{"formula": "orthorhombic Na₃PO₂S₂", "sg": "Pca2₁", "xc": "r2SCAN+rVV10", "density [g/cm³]": 2.32, "cohesive energy [eV/atom]": 4.10}
{"formula": "monoclinic BiNbO₄", "sg": "P2/c", "observed": "BiNbO4 (phase not stated): density = 7.297 g/cm³ (from XRD lattice parameters)", "xc": "r²SCAN", "density [g/cm³]": 7.66, "cohesive energy [eV/atom]": 5.63}
{"formula": "cubic BaBi₃", "sg": "Pm3̄m", "xc": "r2SCAN+rVV10", "density [g/cm³]": 9.52, "energy above competing phases [meV/atom]": 47, "cohesive energy [eV/atom]": 3.03, "states at Fermi level [per eV per atom]": 0.51}
{"formula": "monoclinic Se₆Br₂", "sg": "C2", "xc": "r2SCAN+rVV10", "density [g/cm³]": 4.61, "energy above competing phases [meV/atom]": 36, "cohesive energy [eV/atom]": 2.41}
{"formula": "tetragonal NiTa₄Te₄", "sg": "P4/mcc", "xc": "r2SCAN+rVV10", "density [g/cm³]": 8.22, "energy above competing phases [meV/atom]": 19, "cohesive energy [eV/atom]": 5.73, "states at Fermi level [per eV per atom]": 0.73}
{"formula": "orthorhombic PoO₂", "sg": "Pbcn", "observed": "PoO2 (cubic, Fm-3m): density = 8.9 g/cm³ (298 K)", "xc": "r²SCAN", "density [g/cm³]": 8.54, "energy above competing phases [meV/atom]": 11, "cohesive energy [eV/atom]": 3.69}
{"formula": "NaCaSbO4", "sg": "Pmc21", "xc": "r²SCAN", "density [g/cm³]": 4.65, "energy above competing phases [meV/atom]": 10, "cohesive energy [eV/atom]": 4.68}
{"formula": "orthorhombic AlVO₄", "sg": "Cmm2", "case": "no spin", "xc": "r2SCAN+rVV10", "density [g/cm³]": 4.21, "cohesive energy [eV/atom]": 6.21}
{"formula": "cubic SnF₃", "sg": "Fm3̄m", "xc": "r²SCAN", "density [g/cm³]": 3.54, "energy above competing phases [meV/atom]": 36, "cohesive energy [eV/atom]": 4.04}
{"formula": "Sc2CuGa", "sg": "Fm-3m", "xc": "r²SCAN", "density [g/cm³]": 5.18, "energy above competing phases [meV/atom]": -2, "cohesive energy [eV/atom]": 4.19, "states at Fermi level [per eV per atom]": 0.53}
{"formula": "rhombohedral KICl₂", "sg": "R3̄m", "xc": "r²SCAN", "density [g/cm³]": 2.36, "energy above competing phases [meV/atom]": 27, "cohesive energy [eV/atom]": 2.41}
{"formula": "rhombohedral Pb₂SeI₂", "sg": "R3̄m", "xc": "r2SCAN+rVV10", "density [g/cm³]": 6.80, "energy above competing phases [meV/atom]": 7, "cohesive energy [eV/atom]": 3.06}
{"formula": "NaLuOsH6", "sg": "F-43m", "xc": "r2SCAN+rVV10", "density [g/cm³]": 8.01, "energy above competing phases [meV/atom]": -97, "cohesive energy [eV/atom]": 3.72}
{"formula": "hexagonal Mg₃CuAl₃Si₂", "sg": "P6̄", "xc": "r²SCAN", "density [g/cm³]": 2.96, "energy above competing phases [meV/atom]": 118, "cohesive energy [eV/atom]": 3.29, "states at Fermi level [per eV per atom]": 0.25}
{"formula": "orthorhombic AuTlPb", "sg": "Fmmm", "xc": "r²SCAN", "density [g/cm³]": 12.88, "energy above competing phases [meV/atom]": 20, "cohesive energy [eV/atom]": 2.83, "states at Fermi level [per eV per atom]": 0.38}
{"formula": "Cs3OI", "sg": "P63/mmc", "xc": "r2SCAN+rVV10", "density [g/cm³]": 4.62, "energy above competing phases [meV/atom]": -63, "cohesive energy [eV/atom]": 2.83}
{"formula": "NaSrHfSbO6", "sg": "F-43m", "xc": "r²SCAN", "density [g/cm³]": 6.49, "energy above competing phases [meV/atom]": 9, "cohesive energy [eV/atom]": 5.59}
{"formula": "monoclinic LaBeB₃O₇", "sg": "Pc", "xc": "PBEsol", "density [g/cm³]": 4.81}
{"formula": "monoclinic InSb₂S₄I", "sg": "C2/m", "xc": "r2SCAN+rVV10", "density [g/cm³]": 5.00, "energy above competing phases [meV/atom]": 35, "cohesive energy [eV/atom]": 3.21}
{"formula": "Na2Ge3P3", "sg": "C2/m", "xc": "r2SCAN+rVV10", "density [g/cm³]": 3.34, "energy above competing phases [meV/atom]": -18, "cohesive energy [eV/atom]": 3.45}
{"formula": "Na4LiIO6", "sg": "C2/m", "xc": "r²SCAN", "density [g/cm³]": 3.82, "energy above competing phases [meV/atom]": 5, "cohesive energy [eV/atom]": 3.52}
{"formula": "NaInSiO4", "sg": "Pnma", "xc": "r2SCAN+rVV10", "density [g/cm³]": 4.57, "energy above competing phases [meV/atom]": -15, "cohesive energy [eV/atom]": 5.34}
{"formula": "orthorhombic RbKSe₃", "sg": "Cmc2₁", "xc": "r2SCAN+rVV10", "density [g/cm³]": 3.83, "energy above competing phases [meV/atom]": -3, "cohesive energy [eV/atom]": 2.94}
{"formula": "orthorhombic Na₂S₂", "sg": "Cmce", "observed": "Na2S2 (α, Na2O2 type, P-62m): density = 2.01 g/cm³", "xc": "r²SCAN", "density [g/cm³]": 2.03, "cohesive energy [eV/atom]": 2.97}